Computed values

Within DD-RSH-CAM, Fᵢ in MgSe₈Zn₇ [#216] (an ordered alloy) is found to have a distance between F and its nearest neighbor Mg in the +1 charge state of 1.89 Å and a distance between F and its nearest neighbor Mg in the -1 charge state of 1.93 Å.